Simulation summary

We ran r2SCAN+D3(BJ) on a neutral indium vacancy (site 2 of 8) in In8Se7S in #156 (periodic cell with 48 atoms) and found that its average nearest-neighbor outward relaxation at the defect site is -0.762 Å and its maximum host-atom displacement Δr_max is 1.375 Å.
We ran r²SCAN on Mn substituting for Mo (next to 6 Al and 8 Mo) in Mo4Al3 in I4/mmm (1 in 20) and found that its density of states within about 0.4 eV of the Fermi energy is 0.509 states/eV per atom.
When a (11-20)-oriented surface of CaTlSbCl6 in #149 (film thickness 3.5 Å) is calculated with HSE, the mean nearest-neighbor separation is 2.579 Å, the slab thickness between the outermost nuclei is 3.193 Å and the closest atom–atom distance is 2.419 Å.
When β-NaFeO2-type magnesium tin nitride is calculated with HSE, the volume is 13.8 Å³/atom.
When NbWCo6 in Pmm2 is calculated with PBEsol+DMFT, the largest long-lived d-shell local moment in the paramagnetic state is 0.364 μB, the largest instantaneous d-shell magnetic moment is 1.733 μB and the mass enhancement factor is 1.556.
We ran PET-MAD-S 1.6 (machine-learned potential) on a (100)-oriented surface of dizirconium silicide in #139 (film thickness 7.7 Å) and found that its γ_surf is 1.86 J/m^2.
When CaMgAuIn in Cmc21 is calculated with PET-OMAD-S (machine-learned potential), the K0 is 54 GPa.
We ran HSEsol+SOC on a (11-20)-oriented surface of barium silicofluoride in #166 (film thickness 3.6 Å) and found that its E_vac − E_VBM is 10.03 eV.